DFT results

Within r2SCAN+rVV10, a t-ZrO$_2$ (101) slab in vacuum (P42/nmc, 5 cation layers) (orientation given for a 3.6 × 3.6 × 5.2 Å bulk cell, uncapped film at its equilibrium in-plane lattice constants, areas referred to the as-cut film) (remark: not checked against measurements) is found to have a mean cation–anion bond length in cation layer 1 (numbered from the surface, average of the two faces) of 2.167 angstrom, a mean cation–anion bond length in cation layer 2 (numbered from the surface, average of the two faces) of 2.159 angstrom and a mean cation–anion bond length in cation layer 3 (numbered from the surface, average of the two faces) of 2.156 angstrom. a vacuum-separated HfO$_2$ (100) slab containing 3 cation planes and constructed from the non-centrosymmetric orthorhombic structure (space group Pca2_1) (bulk polarization along c, pristine surfaces) was studied in r2SCAN+rVV10 (remark: not checked against measurements; it may have no barrier to the lower form; only metastable), where its mean cation–anion bond length in cation layer 1 (numbered from the surface, average of the two faces) equals 2.049 angstrom and its mean cation–anion bond length in cation layer 2 (numbered from the surface, average of the two faces) equals 2.124 angstrom. a free-standing (111) film of 5 cation layers cut from polar orthorhombic (Pca21) Hf0.5Zr0.5O2 (polar axis c, Hf and Zr in alternate planes, with 2 × (OH⁻ added on the positive face and H⁺ added on the negative face) per 45 Å² cell) was studied in r2SCAN+rVV10 (remark: not checked against measurements; it may have no barrier to the lower form; only metastable), where its ⟨d$_{bond}$⟩ in cation layer 1 from the P+ face equals 2.121 angstrom, its ⟨d$_{bond}$⟩ in cation layer 2 from the P+ face equals 2.150 angstrom, its ⟨d$_{bond}$⟩ in cation layer 3 from the P+ face equals 2.150 angstrom, its ⟨d$_{bond}$⟩ in cation layer 4 from the P+ face equals 2.141 angstrom and its ⟨d$_{bond}$⟩ in cation layer 5 from the P+ face equals 2.120 angstrom. a free-standing (101) film of 4 cation layers cut from anatase (I41/amd) TiO2 (2×1 cell, with 5 H2O taken up on each face per 39 Å² cell) was studied in r2SCAN+rVV10 (remark: not checked against measurements), where its mean cation–anion bond length in cation layer 1 (numbered from the surface, average of the two faces) equals 1.942 angstrom and its mean cation–anion bond length in cation layer 2 (numbered from the surface, average of the two faces) equals 1.944 angstrom. an unsupported (11-20) slab of corundum-type α-Al$_2$O$_3$ (space group R-3c) containing 6 cation layers (orientation given for a 4.8 × 4.8 × 13.0 Å bulk cell, each surface carrying 1 adsorbed H$_2$O per 36 Å²) was studied in r2SCAN+rVV10 (remark: not checked against measurements), where its mean cation–anion bond length in cation layer 1 (numbered from the surface, average of the two faces) equals 1.877 angstrom, its mean cation–anion bond length in cation layer 2 (numbered from the surface, average of the two faces) equals 1.897 angstrom and its mean cation–anion bond length in cation layer 3 (numbered from the surface, average of the two faces) equals 1.899 angstrom. Within r2SCAN+rVV10, a free-standing (0001) film of 2 cation layers cut from wurtzite (P63mc) AlN (bare, faces named by its polarization as cut) (remark: not checked against measurements; the film left that phase as it relaxed, and what it became depends on the search) is found to have a ⟨d$_{bond}$⟩ in cation layer 1 from the P+ face of 1.810 angstrom and a ⟨d$_{bond}$⟩ in cation layer 2 from the P+ face of 1.810 angstrom.